We ran PET-OMAD-S (machine-learned potential) on the point defect Hf<sub>Zr</sub> in N3 Ti2 Zr1 (space group C2/m) (1 in 5) and found that its ΔE<sub>sub</sub> is -0.1 eV.

Experiment gives CuInS2 (chalcopyrite, I-42d) an electron affinity of 4.04 eV. We ran GGA-PBE on the (110) surface of chalcopyrite CuInS2 (space group I-42d) (3.9 Å film) and found that its electron affinity χ is 4.0 eV.

We ran PBE+D3(BJ) on a 2D form of Ge1 I2 La1 Y1 (space group R3m) (1 layer) (remark: doubtful) and found that its electron affinity χ is 4.3 eV.

When the (100) surface plane of Pt1 Si2 Ti1 (space group Pmn2<sub>1</sub>) (3.6 Å film) is calculated with GGA-PBE, the mean nearest-neighbor separation is 2.402 Å, the slab thickness between the outermost nuclei is 1.905 Å and the shortest interatomic contact is 2.360 Å.

We ran TPSS on the point defect Hf<sub>Sc</sub> (site 1 of 2) in In1 N4 Sc2 Y1 (space group P4mm) (1 in 8) (remark: doubtful) and found that its calculated largest energy gap near the Fermi level is 0.324 eV.

We ran r2SCAN meta-GGA on Hf1 Ni4 P2 (space group P4<sub>2</sub>/mnm) and found that its cell volume per atom is 12 Å³ per atom.

We ran r2SCAN meta-GGA on C4 Cr2 Nb5 Ti1 (space group Pm) and found that its electronic DOS in a window of about ±0.4 eV centered on the Fermi energy is 0.540 states/eV per atom.

We ran PW91 on the (10-10) surface plane of ZrN (zirconium nitride) (space group P6<sub>3</sub>/mmc) (10.9 Å film) (remark: doubtful: it includes the strain energy of another functional's geometry) and found that its surface formation energy is 2.1 J m-2.